{"formula": "KO", "sg": "No. 64", "xc": "HSE", "distance from O to its farthest first-shell neighbor [Å]": 1.492}
{"formula": "CO2 phase III", "xc": "HSE06+D3", "distance from O to its farthest first-shell neighbor [Å]": 1.162}
{"formula": "GaNbO4", "sg": "No. 12", "case": "+1.5% uniaxial strain along [100]", "xc": "HSE", "distance from O to its farthest first-shell neighbor [Å]": 2.198, "average transverse strain [%]": -0.475}